{"compound": "gas-phase reaction Hf(CH3O)(MeCp)2(CH3) + cyclo[CH2SiH2CH2SiH2] → Hf(CH2SiH2CH2SiH2(cyclo[CHCHCHCHC(CH3)]))(CH3O)(MeCp)(CH3)", "system": "second reactant: a molecular model of a carbosilane ring of two Si; surface modeled: a low-k organosilicate", "method": "ωB97X-D3(BJ)", "hafnium–carbon distance across the broken bond in the product [angstrom]": 4.39, "Mayer bond order of the broken Hf-C bond in the product": 0.00, "Hf-C distance in the product (new bond) [angstrom]": 2.24, "Hf-C Mayer BO (bond formed, product)": 0.90, "Si-C distance in the product (new bond) [angstrom]": 1.89, "Si-C Mayer BO (bond formed, product)": 0.92}